Simulation summary

Crystal  Space group  Theory  Hole-band spin splitting [meV]  CB spin splitting [meV]
Na2CeF6  P321  r2SCAN+SOC  13  0.00